{"formula": "AgPdO2", "sg": "P2/m", "case": "electrons", "xc": "HSE06+SOC", "Seebeck coefficient at 900 K (doping 1e+18 per cm³) [μV/K]": -663, "Seebeck coefficient at 900 K (doping 1e+19 per cm³) [μV/K]": -481, "Seebeck coefficient at 900 K (doping 1e+20 per cm³) [μV/K]": -285, "Seebeck coefficient at 900 K (doping 1e+21 per cm³) [μV/K]": -116}